VScLiCl6 (space group P-31c) by DFT-HSE06 → theoretical least direct gap 3.40 eV